First-principles data

TiV₂N₃ (C2/m, #12); DFT (r2SCAN); density 5.77 g cm⁻³; energy relative to competing phases 55 meV atom⁻¹; cohesive energy 6.23 eV/atom; N(EF) 0.26 per eV per atom
Ti5Si3C (P63/mcm); DFT (r2SCAN); density 4.50 g cm⁻³; energy relative to competing phases -9 meV atom⁻¹; cohesive energy 5.87 eV/atom; N(EF) 0.56 per eV per atom
CsTa₂₈Nb₁₆Bi₈ (Amm2, #38); DFT (r2SCAN); density 12.40 g cm⁻³; energy relative to competing phases 26 meV atom⁻¹; cohesive energy 6.54 eV/atom; N(EF) 1.01 per eV per atom
BaRuRhGe2 (I-4m2); revTPSS; density 7.94 g cm⁻³; N(EF) 0.36 per eV per atom
BaPbBiSbO₆ (R3, #146); DFT (r2SCAN); density 8.07 g cm⁻³; energy relative to competing phases 35 meV atom⁻¹; cohesive energy 4.47 eV/atom
CdZnBe2Te4 (Pmn21); r2SCAN+rVV10; density 5.51 g cm⁻³; energy relative to competing phases 31 meV atom⁻¹; cohesive energy 3.05 eV/atom
Ta₃PdGa₂C (Fd-3m, #227); DFT (r2SCAN); density 13.18 g cm⁻³; energy relative to competing phases -22 meV atom⁻¹; cohesive energy 6.51 eV/atom; N(EF) 0.40 per eV per atom
V₂CN (R-3m, #166); DFT (r2SCAN); density 5.99 g cm⁻³; energy relative to competing phases 112 meV atom⁻¹; cohesive energy 6.29 eV/atom; N(EF) 0.44 per eV per atom
CsNaC₁₄Bi₆ (P6, #168); r2SCAN+rVV10; density 5.94 g cm⁻³; energy relative to competing phases 51 meV atom⁻¹; cohesive energy 5.72 eV/atom; N(EF) 0.20 per eV per atom
ScCuSb (P3m1, #156); DFT (r2SCAN); density 6.56 g cm⁻³; energy relative to competing phases 87 meV atom⁻¹; cohesive energy 4.15 eV/atom; N(EF) 0.43 per eV per atom
orthorhombic antiperovskite Sr₃SiO; DFT (r2SCAN); density 3.98 g cm⁻³; energy relative to competing phases -19 meV atom⁻¹; cohesive energy 4.06 eV/atom
Ga4Ti7O16 (R-3m); DFT (r2SCAN); density 4.92 g cm⁻³; energy relative to competing phases 127 meV atom⁻¹; cohesive energy 6.04 eV/atom; N(EF) 0.13 per eV per atom
TiSnTe (P4/nmm, #129); DFT (r2SCAN); density 7.24 g cm⁻³; energy relative to competing phases 125 meV atom⁻¹; cohesive energy 3.85 eV/atom; N(EF) 0.36 per eV per atom
CuMgTeSe3O10 (P-1); r2SCAN+U+rVV10; density 4.75 g cm⁻³; energy relative to competing phases 23 meV atom⁻¹
As₆S₅ (P1, #1), non-spin-polarized; r2SCAN+rVV10; density 3.52 g cm⁻³
Pt₁₅RuS₁₆ (I-4, #82); DFT (r2SCAN); density 10.68 g cm⁻³; cohesive energy 4.81 eV/atom